DFT results

Calculations on the (110) surface of Al2GeS in I-42d (7.9 Å film) with hybrid DFT (HSE06) yield an ionization potential of 5.32 eV.